First-principles data

According to HISS+SOC, Ge_i⁰ in La4Ge3 in I-43d (supercell size: 28 atoms) has a near-Fermi-level density of states (DOS, window half-width ≈ 0.4 eV) of 0.276 states/eV per atom.
At the HSE12 level, MgScPtAu in F-43m shows a near-Fermi-level density of states (DOS, window half-width ≈ 0.4 eV) of 0.387 states/eV per atom.
According to HSE12s, a neutral Nb vacancy (next to 13 Nb and 1 Rh) in Nb8Rh in I4/mmm (27-atom cell) has a near-Fermi-level density of states (DOS, window half-width ≈ 0.4 eV) of 0.755 states/eV per atom.
At the LDA level, PdTl2 in I4/mcm shows a near-Fermi-level density of states (DOS, window half-width ≈ 0.4 eV) of 0.427 states/eV per atom.
According to r2SCAN, Ir substituting for Ti in L12 TiAl3 in Pm-3m (25% Ir) has a near-Fermi-level density of states (DOS, window half-width ≈ 0.4 eV) of 0.410 states/eV per atom.
According to r²SCAN+SOC, Ti2Pd9Al in P4/mmm has a near-Fermi-level density of states (DOS, window half-width ≈ 0.4 eV) of 0.442 states/eV per atom.
At the BEEF-vdW level, Ti2CN in P-1 shows a near-Fermi-level density of states (DOS, window half-width ≈ 0.4 eV) of 0.330 states/eV per atom.
According to PBEsol, Zr3MoSi2 in Pmc21 has a near-Fermi-level density of states (DOS, window half-width ≈ 0.4 eV) of 0.702 states/eV per atom.
At the HSE03 level, Mg15Si in P-6m2 shows a near-Fermi-level density of states (DOS, window half-width ≈ 0.4 eV) of 0.359 states/eV per atom.
At the HSE06 level, Pt substituting for Au (site 1 of 3) in AuSnSb in R3 (1 in 12) shows a near-Fermi-level density of states (DOS, window half-width ≈ 0.4 eV) of 0.403 states/eV per atom.
According to MGGAC, La2FeMoCu2Al10 in C2 has a near-Fermi-level density of states (DOS, window half-width ≈ 0.4 eV) of 0.402 states/eV per atom and a spin polarization near EF of -8.70 %.
According to PBEsol, Zn substituting for Al in AlB2 in P6/mmm (1 in 8) has a near-Fermi-level density of states (DOS, window half-width ≈ 0.4 eV) of 0.127 states/eV per atom.